1. amorphous In-Zn oxide (In:Zn = 5:1), O atom (bonded to 4 In; 3.08 Å from the defect) at an O vacancy (charge +2; the missing O was bonded to 4 In and 1 Zn; nearest metals Zn at 2.2 Å, In at 2.5 Å, In at 2.6 Å, In at 2.7 Å and In at 2.8 Å): HSE06 on r²SCAN geometries (remark: such values missed their lab check; a learned potential made the glass) quadrupole coupling C_Q of ¹⁷O -1.49 MHz
2. the gas-phase reaction SeHMe → SeH + Me: ωB97M(2)//PBE0-D3(BJ) bond dissociation enthalpy at 298 K 269.6 kJ/mol
3. clean W(110), reaction MoF6 → MoF5* + F* at a full inhibitor layer of acetic acid (bound by AcOH → C2H3O2* + ½ H2; 7.4 per nm²), less one molecule per cell,, in-plane cell area 1.48 nm², pressure of the gas 10 Pa: transition-state theory on r²SCAN+rVV10 (remark: not checked against measurements; a product has no bond to the surface, and might desorb; each molecule is taken to wait as the bound ion; the adsorbed precursor is ionized, so this holds only at about one per cell; the product can fall back, so it assumes a further step that takes 1 s; with estimated vibrations) log10 of the net rate per site in s⁻¹, ignoring competing reactions (250 °C) 1.7, log10 of the net rate per site in s⁻¹, ignoring competing reactions (400 °C) 1.4, log10 of the net rate per site in s⁻¹, ignoring competing reactions (550 °C) 0.6
4. the reaction Rh(acac)3* → Rh(CH3C(O)CHC(CH2)O)(acac)2* + H* on Rh(111) precovered with 1.3 acac per nm², 1.57 nm² cell, acac: acetylacetonate: harmonic transition-state theory on RPBE//rev-vdW-DF2 (remark: any barrier to entering the layer is left out; may be too fast, as any rise to the separated fragments isn't counted) log10 of the reaction probability per collision from the gas (300 °C, if the layer doesn't block it) -37.5
5. reaction 2 Ru(C6H6)(chd)(g) + 9 SiH2Cl2(g) → Ru2Si3(s) + 4 C6H6(g) + 6 SiHCl3(g) + 8 H2(g), chd: 1,3-cyclohexadiene: CCSD(T) with measured sublimation enthalpies and rev-vdW-DF2's formation energy of the solid reaction enthalpy at 298 K -5.74 eV
6. a-In–Ga–Zn–O with cation ratio In:Ga:Zn = 5:1:3, In atom (bonded to 5 O at 2.02 to 2.20 Å), pristine, quenched model 3: LAK on r²SCAN geometries (remark: such values missed their lab check, which had only other elements; a learned potential made the glass) quadrupole coupling C_Q of ¹¹⁵In -171 MHz
7. gas-phase dissociation WF5(NHtBu) → WF5 + NHtBu: PBE0-D3(BJ)//ωB97X-D3(BJ) (remark: not checked against measurements) bond dissociation energy at 0 K 3.23 eV
8. clean Ir(111), surface Ir atom (bonded to 9 Ir, and to Cl and Hf of the adsorbate; 0.1 Å above the adsorbate-free surface's top heavy atom) beside intact adsorbed HfCl4, θ = 0.98 nm⁻²: r²SCAN ΔSCF on r²SCAN+rVV10 geometries (remark: its lab check passed, but had no case like this) core-level Ir 4f7/2 binding energy (from the Fermi level, calibrated to one measured line) 60.51 eV, core-level Ir 4f7/2 binding-energy shift (relative to the substrate's own line) -0.30 eV, initial-state part of the Ir 4f7/2 shift (relative to the substrate's own line) -0.34 eV, final-state (screening) part of the Ir 4f7/2 shift (relative to the substrate's own line) 0.04 eV
9. isolated slab with 7 metal-atom layers built from bulk P42/nmc HfO2 in the (100) orientation, Miller indices referred to a 3.6 × 3.6 × 5.2 Å cell, clean surface: one-shot HSE06 on r²SCAN+rVV10 orbitals and geometries (remark: not checked against measurements; the k-mesh can miss a band edge) electron affinity (from the bulk band edge, mean of both faces) 0.55 eV
10. Mo3Al (Pm-3n), free-standing 0.68 nm thick (100) film, 5 atomic layers, both faces Al/Mo-terminated, 300 K, current along the less conductive in-plane <100> axis: PBEsol on rescaled r²SCAN geometries (remark: not checked against measurements; functionals differ widely on its moments) ballistic conductance per width 5.88 G₀/nm, ballistic conductance per cross-sectional area 0.673 ×10¹⁵ S/m², ratio to the bulk's ballistic conductance per area 1.21, ratio to the bulk's conductivity (at the same constant relaxation time) 1.01
11. amorphous hydrogenated silicon carbonitride (a-SiCN:H) containing 39 at.% hydrogen (Si36N22C28H54 model), reaction Si-C + H2O → Si-OH + H-C of one molecule with one Si-C bond, for one representative 1.89 Å Si–C bond, attacked Si coordinated by 3 N and 1 C, leaving C by 2 H and 2 Si, at 107°, 110° and 115° to the breaking bond: r²SCAN+rVV10 (remark: barely checked against measurements; the glass is a bond-switching model; probably about 0.2 eV too low, to judge by coupled cluster on molecules) transition-state energy (relative to the free gas and the empty glass) 2.36 eV, activation barrier (from the molecule's lowest state beside the bond) 2.82 eV
12. the aqueous conversion of [TaF(OH)4(H2O)] (octahedral, singlet) to [TaOF(OH)2(H2O)2] (octahedral, singlet), balanced by liquid water: ωB97M-V/SMD//B3LYP-D4 with no outer waters (remark: not checked against measurements) standard Gibbs energy change at 25 °C 6.8 kJ/mol
13. diffusion of the Si self-interstitial along the (113) twin boundary in C54 TiSi2, with a the shortest axis and c the longest: r2SCAN meta-GGA (remark: not checked against measurements; may depend on the cell's width) segregation energy from the same defect in bulk TiSi2 (negative if bound) -1.97 eV
14. 4H-SiC (P6_3mc), Si-site Ta (Ta_Si), 4H, Si(k) site, q = +1: DFT (PBEsol) (remark: from a small supercell, whose images affect the defect strongly) on-site force constant of Ta (softest direction) 28.6 eV/Å², on-site force constant of Ta (intermediate direction) 34.2 eV/Å², on-site force constant of Ta (stiffest direction) 34.2 eV/Å²
15. clean Cu(111), C atom (bonded to 2 H and O, and to Cu of the surface) of intact adsorbed HCHO, θ = 1.14 nm⁻²: RPBE ΔSCF on r²SCAN+rVV10 geometries core-level C 1s binding energy (from the Fermi level, calibrated to one measured line) 284.28 eV
16. a-In-Ga-O (cation ratio In:Ga = 1:2), Ga atom (neighbours O at 1.83, 1.90, 2.01, 2.03 and 2.07 Å; nearest metal Ga at 2.98 Å; 2.09 Å from the defect) at an O vacancy (charge +1; the missing O was bonded to 1 In and 3 Ga; nearest metals Ga at 2.1 Å, In at 2.1 Å, Ga at 2.2 Å, Ga at 2.4 Å and Ga at 3.2 Å): LAK on r²SCAN geometries (remark: a learned potential made the glass; it may ionize in a larger cell; this form is never the stable one in HSE06) net s spin on the atom (in its PAW sphere) 0.006 electrons, net p spin on the atom (in its PAW sphere) 0.004 electrons, net d spin on the atom (in its PAW sphere) 0.001 electrons
17. gas-phase dissociative ionization e⁻ + Ga(EtCp)Me2 → GaMe2 + EtCp⁺ + 2 e⁻: PBE0-D3(BJ)//ωB97X-D3(BJ) (remark: not checked against measurements; a ground state's spin is unsure) thermochemical threshold energy at 0 K 10.67 eV
18. wurtzite AlN with Ca on 4.17% of the cation sites and Zr on 4.17% of the cation sites, stress-free, one quasi-random Al44Ca2Zr2N48 cell, single domain: r²SCAN+rVV10 (remark: not checked against measurements) elastic constant C11 364 GPa, elastic constant C12 141 GPa, elastic constant C13 116 GPa, elastic constant C33 327 GPa, elastic constant C44 110 GPa
19. FeB-type YNi (Pnma), relaxed using the r2SCAN functional, b the shortest axis and a the longest: LAK ballistic conductance per area (across the (001) plane) 0.349 ×10¹⁵ S/m², ballistic conductance per area (across the (100) plane) 0.507 ×10¹⁵ S/m², ballistic conductance per area (across the (010) plane) 0.558 ×10¹⁵ S/m², ballistic conductance per area (across the (110) plane) 0.583 ×10¹⁵ S/m², ballistic conductance per area (across the (101) plane) 0.427 ×10¹⁵ S/m², ballistic conductance per area (across the (011) plane) 0.492 ×10¹⁵ S/m²
20. a-In–Ga–Zn–O with cation ratio In:Ga:Zn = 3:1:2, O atom (bonded to 1 In, 2 Ga and 1 Zn; 2.96 Å from the defect) at interstitial H (charge +1; as a hydroxyl; nearest metals Zn at 2.3 Å, Zn at 2.3 Å, Zn at 2.5 Å, In at 2.6 Å and In at 2.7 Å): HSE06 on r²SCAN geometries (remark: such values missed their lab check; a learned potential made the glass) quadrupole coupling C_Q of ¹⁷O 1.85 MHz
21. wurtzite GaN (P63mc), B on Ga's site next to interstitial H, charge +1, atom: N with 1 H at 1.01 Å and 3 Ga at 1.94 to 1.95 Å, 1.0 Å from the defect: PBEsol ΔSCF on r²SCAN geometries (remark: such values missed their lab check) core-level N 1s binding-energy shift (relative to the perfect crystal) 0.94 eV
22. gaseous MoO2Me, name: methyldioxomolybdenum: binary-encounter-Bethe (BEB) theory on Hartree-Fock orbitals with an ωB97M-V threshold (remark: not checked against measurements; Hartree-Fock's electronic state may differ from DFT's) peak total electron-impact ionization cross section 9.50 Å², electron energy at the peak of the ionization cross section 88 eV
23. Mn substituting for Ru at the Σ5 (310)[001] symmetric tilt grain boundary in CsCl-type RuAl, substituting for Ru 2.5 Å from the boundary plane, one solute atom per 0.84 nm²: r2SCAN meta-GGA (remark: not checked against measurements) segregation energy from a substitutional site in bulk RuAl (negative if bound) 0.39 eV
24. a shorted capacitor of wurtzite AlN (0001) between Pt(111) electrodes, 12 cation planes thick, fcc Pt strained to fit the film, abrupt single-domain model: LDA on r²SCAN+rVV10 geometries (remark: the same calculation in r2SCAN+rVV10 missed its lab check; an electrode reconstructed; includes any change in the interface's bonding) change in the electron barrier on polarization switching (pointing away from the electrode minus toward it) 0.10 eV